Calculated properties

a-InGaZnO4, O atom (bonded to 2 Ga and 1 Zn; to 2 Ga and 2 Zn without the defect; 3.70 Å from the defect) at an O vacancy (charge 0; the missing O was bonded to 1 In, 1 Ga and 2 Zn; nearest metals Zn at 1.5 Å, Ga at 2.0 Å, Zn at 2.3 Å, In at 2.9 Å and Ga at 3.3 Å)
functional: HSE06 on r2SCAN geometries
remark: such values missed their lab check; a learned potential made the glass
¹⁷O quadrupole coupling constant (C_Q): 2.54 MHz